DFT results

With ωB97M-V//ωB97X-D3(BJ), we obtain for the gas-phase dissociation SiMe3(StBu) → SiMe2(StBu) + CH3 (remark: not checked against measurements) a bond dissociation energy at 0 K of 3.90 eV.
With harmonic transition-state theory on rev-vdW-DF2, we obtain for the reaction Al(iPr-amd)Cl* → Al(iPr-amd)* + Cl* on Al/Co-terminated CoAl(110) (iPr-amd: N,N'-diisopropylacetamidinate) (remark: this method missed its lab check on barriers; the program warned about an electronic state) a log10 of the forward rate constant in s⁻¹ (200 °C) of 11.6, a log10 of the forward rate constant in s⁻¹ (300 °C) of 11.8, a log10 of the forward rate constant in s⁻¹ (400 °C) of 11.9 and a log10 of the backward rate constant in s⁻¹ (300 °C, per site at unit coverages) of 10.4.
Calculations on adsorbed N(CH3)2 on the Ni-terminated (100) surface of δ-Ni2Si (axis setting b < a < c) (1.05 nm² cell) with rev-vdW-DF2 (remark: the surface itself rearranges; a forced packing, past saturation) yield a work function (7.6 per nm²) of 3.78 eV and a mean Bader charge per adsorbate (7.6 per nm²) of -0.50 e.
With RPBE//rev-vdW-DF2, we obtain for the reaction Al(dmap)Cl* → AlCl* + dmap* on Al/Ni-terminated NiAl(110) (dmap: 1-dimethylamino-2-propoxide) (remark: this method puts whole depositions too far uphill) a reaction energy (each species adsorbed separately) of 1.16 eV.
With r2SCAN, we obtain for the V_As-H_i complex in CuAu-type InGaAs2 (In and Ga in alternate (001) planes (the real alloy is mostly random), charge 0, Cs symmetry, local vibrational mode: the highest of 3, mainly a stretch of Ga-H) (remark: the structure may be metastable in r2SCAN) a harmonic wavenumber of 1880 cm-1, a harmonic wavenumber (64-site cell, one k-point) of 1824 cm-1 and a harmonic wavenumber (D in place of the defect's H) of 1338 cm-1.
Calculations on cubic boron nitride (BN) (F-43m, #216) (in tension along [110], other stresses relaxed) with RPBE (remark: not checked against measurements; in r2SCAN an instability sets in before the peak) yield an engineering tensile strain at the peak stress of 20 %.
Calculations on Sn_Al in cubic aluminium phosphide (charge +1, no free-carrier scattering, 1e20 defects/cm³) with PBEsol (partly with r2SCAN force constants) + T-matrix and Boltzmann transport (remark: the same calculation in r2SCAN missed its lab check on dopants that give free carriers; the defect's scattering is probably a little low) yield a lattice thermal conductivity at 300 K (with only the defect's force-constant change) of 77.4 W/(m K).
Calculations on an ordered alloy with C on 1 of 8 N sites in AlN (P63mc) (wurtzite structure, neutral Al8N7C cell of symmetry Cm, in shear on (10-10) along [-12-10], other stresses relaxed) with r2SCAN (remark: the cell distorts with no load, and only one orientation of that was followed) yield a volume change (at 21% shear strain) of -2.3 %, a volume change (at 22.8% shear strain) of -2.9 % and a volume change (at 24.5% shear strain) of -3.6 %.
Calculations on a Ru atom (bonded to 7 C, and to 3 Rh of the surface) of intact adsorbed Ru(EtCp)2 on bare Rh(111) (coverage 1.01 per nm²) with RPBE ΔSCF on r2SCAN+rVV10 geometries (remark: not checked against measurements; partly dissociated, with a bond stretched by over 18%; less sure for a transition metal in a compound) yield a core-level Ru 3d5/2 binding-energy shift (relative to Ru bonded to 10 C in gaseous Ru(EtCp)2, after adding the adsorbate-free surface's work function) of -0.53 eV.
With r2SCAN with HSE06 band edges, we obtain for interstitial Si in rutile MgF2 (P42/mnm) (remark: a lower state may be missing; an unsure finite-size correction; the guest may have taken a host atom's site) a zero phonon line (hole capture at charge +1) of 6.42 eV, a relaxation energy (hole capture at charge +1) of 2.98 eV, a mean phonon energy (hole capture at charge +1) of 41 meV, a lower bound on the Huang Rhys factor (hole capture at charge +1) of 72.9, a classical barrier to nonradiative capture (hole capture at charge +1) of 0.99 eV and an emission width at 300 K (hole capture at charge +1) of 1.01 eV.
With transition-state theory on r2SCAN+rVV10, we obtain for MoCl5 adsorbed on 4H-SiC(0001) slab with every top-layer silicon atom terminated by one OH group (0.98 nm² cell) (remark: not checked against measurements; on the hexagonally stacked one of this polytype's two terraces) a log10 of the rate constant of molecular desorption in s⁻¹ (150 °C) of 12.3.
With r2SCAN+rVV10, we obtain for initially bare Si0.5Ge0.5(100), with buckled dimers (p(2×2)), after adsorbing 6.5 F per nm² (1.23 nm² cell) (remark: a rebuilt layer, which a real surface needn't reach; one random arrangement of the alloy) a number of broken back bonds in the cell of 5.